First-principles data

formula & symmetry & system & method & mean electronic relative permittivity & long-wavelength refractive index (mean over directions) \\
\hline
Rb2HfIBr5 & I4mm & +2.25% shear strain between [110] and [001] & r²SCAN & 3.249 & 1.802 \\